1. CoNi₃ (space group R-3m, #166): DFT (PBEsol) atomic volume 10 Å^3/atom